First-principles data

compound  symmetry  case  method  remark  result  experiment
ordered CdTe0.5Se0.5  P-4m2  (001) in-plane biaxial strain of -1.5%  bond-order (force field)  -  average volume per atom 30.2 Å³ per atom  -
HfGeSi2O8  Immm  -  AM05  -  calculated Eg (direct) 2.516 eV  -
ordered Sr0.5Ba0.5H2  P4/mmm  -  MACE-MPA-0 (machine-learned potential)  -  Hill shear modulus 23.43 GPa; Young's modulus (Voigt–Reuss–Hill average) 56.42 GPa; elastic constant C11 61.77 GPa; elastic constant C12 14.61 GPa; elastic constant C13 17.50 GPa; elastic constant C33 63.51 GPa  -
CdAs2  I4122  +2% biaxial strain in the (001) plane  CHGNet 0.3.0 (machine-learned potential)  -  energy relative to the unstrained structure 1.274 meV per atom; mean biaxial stress (tension positive) 0.367 GPa  -
NaSb  P21/c  +3% uniaxial strain along [100]  PBE  -  mh* (harmonic average over directions) 0.674 mₑ; energy relative to the unstrained structure 1.276 meV per atom; σ (uniaxial, tension positive) 0.550 GPa  -
Ga4Al4P7As  P3m1  -1% uniaxial strain along [0001]  PET-OMAD-S (machine-learned potential)  -  average volume per atom 20.5 Å³ per atom  -
ordered CdTe0.25S0.75  P-43m  uniaxially strained by +0.8% along [111]  LDA  -  mh* (harmonic average over directions) 0.171 mₑ; energy relative to the unstrained structure 0.340 meV per atom; σ (uniaxial, tension positive) 0.517 GPa  -
ZrVSiGe  Pmm2  10 GPa  PBEsol  -  unit cell dimension a 3.554 Å; b-axis length 7.180 Å; lattice parameter c 4.705 Å; volumetric mass density 6.719 g/cm^3; average nearest-neighbor distance ⟨dNN⟩ 2.515 Å  -
CaHfMoO6  P312  -  MACE-MPA-0 (machine-learned potential)  -  elastic constant C44 33.74 GPa; Poisson's ratio (Voigt–Reuss–Hill average) 0.297; vL (polycrystal) 5.250 km/s; aggregate shear-wave velocity VS 2.823 km/s; θD from the mean sound velocity 391.0 K  -
MoGeSi  I4mm  uniaxially strained by +1.5% along [001]  LDA  -  density of states within about 0.2 eV of the Fermi energy 0.152 states/eV per atom; ⟨vF⟩ 4.444 10⁵ m/s  -
shandite Co3InSnS2  -  sheared by +1.5% between the [11-20] and [0001] axes  PET-OMat-S (machine-learned potential)  -  energy relative to the unstrained structure 0.650 meV per atom; shear component of the stress tensor 0.878 GPa  -
barium hafnium tungsten sulfide (BaHf2W2S6)  P4/mmm  -  revPBE  -  density of states within about 0.4 eV of the Fermi energy 0.278 states/eV per atom  -
SiO2  Pna21  sheared by +0.75% between the [100] and [010] axes  HSE06  -  calculated bandgap energy 7.42 eV  unstrained SiO2 (phase not stated): band gap = 9.0 eV (indirect)
ScTaSbP  P-6m2  uniaxially strained by -1.2% along [0001]  PBEsol  -  density of states within about 0.4 eV of the Fermi energy 0.446 states/eV per atom; energy relative to the unstrained structure 0.736 meV per atom; σ (uniaxial, tension positive) -1.208 GPa  -
SrAl2HfO6  R32  -  PBEsol  doubtful  mh* (harmonic average over directions) 1.068 mₑ  -
Ag-Cu-Sn compound Ag2CuSn  I-4m2  -  PBEsol  -  volumetric mass density 9.828 g/cm^3; average nearest-neighbor distance ⟨dNN⟩ 2.859 Å; unit cell dimension a 4.117 Å; lattice parameter c 7.936 Å; average Sn-site bond length (12 nearest neighbors) 2.876 Å  -